Computed values

| compound | symmetry | case | theory | remark | result |
|---|---|---|---|---|---|
| L12 ZrRh3 | Pm-3m | r2SCAN structure | r2SCAN + spin-orbit coupling + Boltzmann transport with a constant mean free path | not checked against measurements | transverse orbital magnetoresistance Δρ/ρ (averaged over three axes, with field times mean free path at 100 T nm) 0.29 %; transverse orbital magnetoresistance Δρ/ρ (averaged over three axes, with field times mean free path at 1000 T nm) 17 %; longitudinal orbital magnetoresistance Δρ/ρ (averaged over three axes, with field times mean free path at 100 T nm) 0.10 %; longitudinal orbital magnetoresistance Δρ/ρ (averaged over three axes, with field times mean free path at 1000 T nm) 3.2 % |
| the reaction CH3CH2C(O)CCHCHCH* → CH3CH2C(O)CCHCHC* + H* on Co(0001) | - | - | optB88-vdW//rev-vdW-DF2 | not checked against measurements | reaction energy (each species adsorbed separately) -0.08 eV |
| pseudomorphic Zn film on W(100) | - | - | DFT (PBEsol) | the same calculation in r2SCAN+rVV10 missed its lab check on wetting | energy per atom to add monolayer 1 from the unstrained bulk metal (negative if it wets) -1.35 eV; energy per atom to add monolayer 2 from the unstrained bulk metal 0.09 eV; energy per atom to add monolayer 3 from the unstrained bulk metal 0.12 eV; change in surface energy from the first monolayer, against the bulk metal -2.17 J/m²; binding energy per atom of the first monolayer against free atoms (positive if bound) 2.93 eV; energy per atom to bury the first monolayer under the substrate's top layer 2.40 eV |
| wurtzite AlN doped with 33.3% Gd on the cation sites | - | (0001)-oriented film at +2% biaxial strain, single Al32Gd16N48 special quasirandom structure | DFT-LDA | the same calculation in HSE06 missed its lab check; 4f levels left out | calculated band gap (counting any defect levels) 2.32 eV |
| the gas-phase reaction HCl + cyclo[OSiH2OSiH2OSiH2] → HOSiH2OSiH2OSiH2Cl | - | second reactant: a molecular model of a siloxane ring of three Si; surface modeled: silica | transition-state theory with Eckart tunneling on CCSD(T)//ωB97X-D3(BJ) | not checked against measurements; part of the path wasn't followed, so the barrier may be higher | log10 of the rate constant in cm³ molecule⁻¹ s⁻¹ (100 °C, high-pressure limit) -25.9; log10 of the rate constant in cm³ molecule⁻¹ s⁻¹ (200 °C, high-pressure limit) -23.1; log10 of the rate constant in cm³ molecule⁻¹ s⁻¹ (300 °C, high-pressure limit) -21.2; log10 of the rate constant in cm³ molecule⁻¹ s⁻¹ (400 °C, high-pressure limit) -19.9 |
| (100) facet of CoSi, Co/Si-terminated, with adsorbed CN | - | simulation cell of 1.17 nm² in the surface plane | RPBE//rev-vdW-DF2 | not checked against measurements; the surface itself rearranges; at best metastable in rev-vdW-DF2; may be far too high, as forms that rebuild the surface were set aside | mean formation energy per adsorbate (11.9 per nm², against CH4(g), NH3(g) and H2(g)) 3.63 eV |
| aqueous [Mn(C5H7O2)(H2O)4]⁺ | - | octahedral, sextet, ligand bound by 2 carbonyl O; ligand, in any protonation state: acetylacetonate | B3LYP-D4/C-PCM with 12 explicit outer waters | - | mean bond length from Mn to the ligand's carbonyl O 2.138 Å; mean bond length from Mn to water 2.248 Å; number of hydrogen bonds donated to the outer waters 8; number of hydrogen bonds accepted from the outer waters 4 |
| gaseous Ga(EtCp)Me | - | name: (ethylcyclopentadienyl)(methyl)gallium | ωB97M-V without VV10//ωB97X-D3(BJ) | - | dipole moment 0.94 D |